DFT results

Fe2IrAl3 (P4/mmm), (101) surface, 11.0 Å film | DFT (PBEsol) | net magnetic moment μ 0.34 Bohr magnetons per atom
Ca2FeReO6 (P21/c) | vdW-DF2 | net magnetic moment μ 0.10 Bohr magnetons per atom [measured: saturation moment per atom = 0.22 μB (double perovskite, 4.2 K, at 5 T)]
Sc4HfZr3Ir4Co4 (P-43m) | r2SCAN meta-GGA | net magnetic moment μ 0.26 Bohr magnetons per atom
Ti2Co, thin film exposing the (001) face, around 10 Å thick, {100} surface in the parent cubic setting | r2SCAN meta-GGA | net magnetic moment μ 0.49 Bohr magnetons per atom